First-principles data

crystal & system & functional & remark & result \\
\hline
amorphous multicomponent oxide with In, Ga and Zn cations in a mole ratio of 4:2:3 & In atom (neighbours O at 2.07, 2.12, 2.13, 2.16 and 2.34 Å; nearest metal Zn at 3.11 Å; 5.35 Å from the defect) at an O vacancy holding one H (charge 0; as H on metal; the missing O was bonded to 3 In; nearest metals In at 2.1 Å, In at 2.2 Å, In at 2.3 Å, Ga at 3.0 Å and Zn at 3.4 Å) & LAK on r2SCAN geometries & not checked against measurements; a learned potential made the glass; it may ionize in a larger cell; the isotropic part lacks core polarization; this form is never the stable one in HSE06 & A_iso(¹¹⁵In) 94.0 MHz; smallest-magnitude principal value of the ¹¹⁵In hyperfine tensor 93.0 MHz; ¹¹⁵In hyperfine coupling tensor principal component (intermediate in magnitude) 93.0 MHz; ¹¹⁵In hyperfine interaction along the principal axis of strongest coupling 95.0 MHz \\
OH-terminated α-cristobalite SiO2(101) with 4.9 single Si-OH groups per nm² & band of the skeletal bend at CH bonded to two C and Hf (mixed with the bend of CH bonded to two C and Hf; skeletal bend at Hf bonded to five C and three O; the higher in wavenumber of 2 such; 2 modes per cell) at the reacting site before the step O-Hf(C5H5)(OH)2* + H2O → O-Hf(OH)3* + CpH (earlier: HfCp(NMe2)3 binds at O-H and loses NMe2 as HNMe2, then H2O replaces the grafted group's NMe2 with OH, releasing HNMe2 (twice)), 1.6 nm² surface cell & DFT (PBEsol) & not checked against measurements & absolute IR intensity A per cell (E-field perpendicular to the surface) 0.1 km/mol \\
a-Si3N4 carrying 4.3 F and 4.3 NH per square nanometre & O atom (in C2H3O2; bonded to C, and to Si of the surface) of reacted acetic acid (split into C2H3O2 (on Si) and H (on N)), coverage = 0.86/nm2 & r2SCAN on r2SCAN+rVV10 geometries & one small patch, and a learned potential made the glass; the surface is metastable, as it has a lower form; other products may be lower & ground-state QTAIM charge of O -1.38 e; Bader charge of O with the core hole (hole charge included) -0.80 e; extra electrons in the adsorbate's Bader volumes with the core hole relative to the ground state (overestimate of charge transfer) 0.16 \\
Hacac adsorbed on Al/Cu-terminated η2-CuAl(001) (axes b < c < a) & Hacac: acetylacetone (enol) & detailed balance with unit sticking on r2SCAN+rVV10//rev-vdW-DF2 & the same calculation in rev-vdW-DF2 missed its lab check on binding energies & lg(k_des/s⁻¹) at T = 200 °C -7.3; lg(k_des/s⁻¹) at T = 300 °C -2.6; lg(k_des/s⁻¹) at T = 400 °C 0.6 \\